Simulation summary

crystal  symmetry  system  functional  electrical resistivity in the T → 0 limit [μΩ·cm]  residual electrical resistivity normalized by defect concentration [μΩ cm per % of sites]
Mo  Im-3m  random substitution of molybdenum by zinc, mean over directions with stationary atoms, 6.0 defects for every 100 sites of the host lattice  PBEsol + Kubo-Greenwood  36.3  6.0